At the DFT-HSE06 level, a defect pair of an O-on-N substitution and a vacancy on the B sublattice in hexagonal BN (at the measured lattice, charge 0, spin 1, about C2v symmetry, nucleus: N with 2 B at 1.40 Å, with the most spin, mean of 2 alike) shows an integrated p spin density inside the atomic PAW sphere of 0.575 electrons. According to LAK on r²SCAN geometries, an O atom (bonded to 1 In and 3 Zn; to 1 In and 2 Zn without the defect; 2.85 Å from the defect) at an O vacancy (charge +2; the missing O was bonded to 4 Zn; nearest metals Zn at 2.2 Å, Zn at 2.4 Å, Zn at 2.5 Å, Zn at 2.8 Å and Zn at 3.5 Å) in amorphous In-Zn-O with In:Zn = 1:3 (remark: such values missed their lab check; a learned potential made the glass) has a ¹⁷O C_Q of 4.35 MHz. At the LAK on r²SCAN geometries level, a Ga atom (with a share of the trapped electrons; neighbours O at 1.85, 2.00 and 2.00 Å; nearest metal In at 2.67 Å; 3.93 Å from the defect) at interstitial H (charge -1; as a hydroxyl; nearest metals Zn at 2.5 Å, Zn at 2.6 Å, Zn at 2.6 Å, Zn at 2.6 Å and In at 2.7 Å) in amorphous indium gallium zinc oxide with an atomic ratio of In:Ga:Zn = 1:1:2 (remark: such values missed their lab check; a learned potential made the glass; it may ionize in a larger cell; metals trap two of the electrons, and in HSE06 such forms are almost never as stable as charge +1; includes a lasting rearrangement of the glass) shows a C_Q (e²qQ/h) of ⁷¹Ga of -31.9 MHz and a η (EFG) of 0.79. According to ωB97M-V//ωB97X-D3(BJ), the gas-phase dissociative ionization e⁻ + Te(NH2)(OtBu) → Te(NH2) + OtBu⁺ (rearranged) + 2 e⁻ (remark: not checked against measurements) has a minimum energy thermochemically required for the reaction at 0 K of 8.17 eV.